Computed values

At the r²SCAN level, AsGa₂P (space group Pmc2₁, orthorhombic) shows an atomic volume of 21.4 Å3/atom.
At the MS-B86bl level, AsHfSc (space group Pmm2, orthorhombic) shows an atomic volume of 19.4 Å3/atom.
According to HSE, Ge3Si3N8 (space group Cc) has an atomic volume of 11.4 Å3/atom.
At the HSE level, Al₂C₃InN₃Si₃ (space group P31m, trigonal) shows an atomic volume of 11.0 Å3/atom.
According to MS-PBEl, AlHf₃N (space group Cmcm, orthorhombic) has an atomic volume of 16.6 Å3/atom.
According to r2SCAN+D3(BJ)-ATM, GeS₅Sc₅ (space group C2/m, monoclinic) has an atomic volume of 19.6 Å3/atom.
At the MACE-MPA-0 (machine-learned potential) level, Mg₂RuSn (space group P6₃/mmc, hexagonal) shows an atomic volume of 19.8 Å3/atom.
According to HSE, InO₄Sc₂Tl (space group Cm, monoclinic) has an atomic volume of 17.6 Å3/atom.
According to GGA-PBEsol, Ba₃Bi₃In₂Sb (space group Cm, monoclinic) has an atomic volume of 36.7 Å3/atom.
At the MACE-MPA-0 (machine-learned potential) level, AlIrU (space group P6̄2m, hexagonal) shows an atomic volume of 18.6 Å3/atom.
At the PET-OMat-S (machine-learned potential) level, Fe3Ir8 (space group C2/m) shows an atomic volume of 13.5 Å3/atom.
At the r2SCAN+rVV10 level, WO2Cl2 (space group Cc) shows an atomic volume of 20.6 Å3/atom.